C diffusion along the Σ7 (321)[-111] symmetric tilt grain boundary in bcc Mo
functional: PBEsol
remark: the same calculation in r2SCAN missed its lab check
energy of the substitutional C above the most stable state of C there: 1.36 eV
energy of the interstitial C above the most stable state of C there: 0.00 eV

C diffusion along the coincidence interface of Rh(111) with TiN(001), surface cell ratio 16:11, misorientation 4.3°, ε1 = 2.4% and ε2 = -0.8% in TiN
functional: PBEsol
remark: the same calculation in r2SCAN missed its lab check; an idealized interface
energy of the substitutional C above the most stable state of C there: 1.44 eV
energy of the interstitial C above the most stable state of C there: 0.00 eV

C diffusion along the Σ5 (310)[001] symmetric tilt grain boundary in fcc Au
functional: PBEsol
remark: the same calculation in r2SCAN missed its lab check
energy of the substitutional C above the most stable state of C there: 0.17 eV
energy of the interstitial C above the most stable state of C there: 0.00 eV